First-principles data

Calculations on RbLiS [P4/nmm] with PBEsol yield a calculated band-gap energy of 2.9 eV.
Calculations on a sheet of HfSe2 (two layers, parallel, Se over Se) with PBE+D3(BJ) yield an IP of 5.5 eV.
Calculations on Sn4SSe2Te [Pmmm] with LDA yield a formation energy per atom of -0.4 eV per atom.
With r2SCAN+rVV10, we obtain for Mo2TeSSe2 [R3m] (SL with (m, n) = (2, 2)) a calculated band-gap energy of 0.0 eV.
With PBE, we obtain for ordered Mo0.5W0.5N [P3m1] (SL with (m, n) = (2, 2)) a calculated band-gap energy of 0.0 eV.
Calculations on Sn2Ge2TeSSe2 [Pm] (1 + 1 superlattice) with LDA yield an electron effective mass of 0.22 mₑ.
With HSE06, we obtain for a two-dimensional structure of WSeTe a calculated lowest direct band-gap energy E_dir of 2.038 eV.
With PBEsol, we obtain for rhombohedral LaAlO3 [R-3c] an electron effective mass of 0.79 mₑ.
Calculations on a sheet of TaS2 (two layers, turned 180°, S over Ta) with optB86b-vdW yield a vacuum work function of 6.1 eV.
With PBE+D3(BJ), we obtain for a two-dimensional structure of cadmium iodide a calculated band-gap energy of 2.4 eV.
With rVV10, we obtain for a two-dimensional structure of chromium diselenide a formation energy per atom of -0.3 eV per atom.
Calculations on Li2Ag3Au3 [P-6m2] (1 + 1 superlattice) with RPBE yield a DOS near E_F (about ±0.4 eV) of 0.263 states/eV per atom.